At the PBEsol on r2SCAN+rVV10 geometries level, a substrate-free Hf0.5Zr0.5O2 film 6 cation layers thick, cut parallel to the (001) plane of the antipolar Pbca crystal (indexing cell 10.0 × 5.2 × 5.1 Å, Hf–Zr alternating-plane order, bare faces, 1 Sr-for-Hf and 1 O vacancy per 53 Å² cell, dopants in the second cation layer from the surface) (remark: not checked against measurements; includes a lasting rearrangement of the host) shows an E_sol (from rock-salt SrO, releasing m-HfO2) of -0.438 eV per Sr and a Δ(E_vac,near − E_vac,far) on doping (faces near to and far from the dopants) of 1.89 eV.